Simulation summary

formula, system, functional, result
"tetragonal (P42/nmc) Hf0.5Zr0.5O2 with Y on 6.25% of the cation sites, Ti on 3.12% of the cation sites and compensating vacancies on 1.56% of the O sites", "stress-free, one quasi-random Zr15Hf14Y2TiO63 cell", r2SCAN+rVV10, cell volume per cation 33.30 Å3
antipolar orthorhombic (Pbca) ZrO2 with Mg on 3.12% of the cation sites and compensating vacancies on 1.56% of the O sites, "clamped to the polar phase's (001) plane at +3% biaxial strain, in its own lowest orientation, one quasi-random Zr31MgO63 cell", r2SCAN+rVV10, "cell volume per cation 34.66 Å3; in-plane film stress, averaged over the two in-plane directions (tensile > 0) 9.9 GPa"
polar orthorhombic (Pca21) Hf0.5Zr0.5O2 with Ga on 6.25% of the cation sites and compensating vacancies on 1.56% of the O sites, "(111) film at +2% biaxial strain, one quasi-random Hf15Zr15Ga2O63 cell", r2SCAN+rVV10, "cell volume per cation 34.02 Å3; mean polar shift of the anions from ideal fluorite positions 0.230 Å; in-plane film stress, averaged over the two in-plane directions (tensile > 0) 5.2 GPa"
Mg-Ta co-doped wurtzite AlN with 16.7% Mg and 8.33% Ta on the cation sites, "(0001) film under 0% biaxial strain, one quasirandom Al36Mg8Ta4N48 supercell, lowest of the unconstrained polarization-reversal paths found, 48 f.u. reversed", r2SCAN+rVV10, transition-state volume per cation 22.26 Å3; axial ratio c/a at the transition state 1.599; theoretical energy gap (at the transition state) 2.21 eV